DFT (r2SCAN) predicts that a VN contact on InGaP2 (110) has an interface energy of 1.44 J/m². DFT (r2SCAN) predicts that a VGe2 contact on F-terminated diamond (001) has an interface energy of -2.81 J/m². DFT (r2SCAN) gives a TaN contact on AlGaSb2 (110) an interface energy of 0.57 J/m². DFT (r2SCAN) predicts that Co2Si on Si(001), with segregated Au has an interface energy of 0.52 J/m². DFT (r2SCAN) gives TaN on BP(110) an interface energy of 0.66 J/m². DFT (r2SCAN) gives VN on AlN(0001) an interface energy of 2.13 J/m². DFT (r2SCAN) predicts that an YGa6 contact on AlGaSb2 (001) has an interface energy of 0.11 J/m². DFT (r2SCAN) predicts that TaN on GaN(000-1) has an interface energy of -0.20 J/m².